Y₆Pd₇ (R-3), Hᵢ | r²SCAN | H–host binding energy for a single guest atom: 0.39 eV | relaxation volume of one H interstitial: -1.4 Å3 | change in total magnetic moment of the cell on adding one H atom: 0.00 μB
ScInF₆ (R-3), gap: HSE06, wavelength: 589, thickness: 500 | r2SCAN+rVV10 with independent particles and HSE06's gap, where absorption reaches 1 per μm (remark: by direct transitions alone, 0.18 eV above the indirect gap) | photon energy at which the absorption coefficient reaches 1 μm⁻¹: 8.53 eV